Calculations on CaGa2N2 [P63/mmc] with DFT-r2SCAN yield a formation energy of -0.77 eV/atom.
Calculations on RaAu [Pm-3m] with DFT-r2SCAN yield a formation energy of -0.66 eV/atom.
With DFT-r2SCAN, we obtain for CaC2-type LuC2 [I4/mmm] a net magnetic moment of 0.00 μB/atom.
Calculations on Pd2Cd2In [P4/mbm] with PBEsol, at 300 K with vibrations yield a volume at 300 K with vibrations by PBEsol of 18.70 Å³ per atom.